Computed values

1. hexagonal SrO [P6₃/mmc, No. 194]: r²SCANh E_form -2.88 eV/atom [experimental value: SrO (Fm-3m): formation enthalpy -592 kJ/mol (298 K)]
2. orthorhombic Ag₃Au₂Sn [Fddd, No. 70]: PBEsol E_form -0.07 eV/atom
3. AcHg2O [P21/m]: r2SCAN E_form -1.76 eV/atom
4. orthorhombic CaVO₃ [Pnma, No. 62]: r²SCAN+U E_form -2.94 eV/atom
5. monoclinic KYP₄O₁₂ [C2/c, No. 15]: r²SCAN+rVV10 E_form -2.71 eV/atom
6. Rb2TeO4 [P21/c]: r²SCAN+rVV10 E_form -1.58 eV/atom
7. Nb2Cr2C3 [Cmcm]: r2SCAN E_form -0.19 eV/atom
8. tetragonal CdZnTe₂ [I-42d, No. 122]: HSEsol E_form -0.56 eV/atom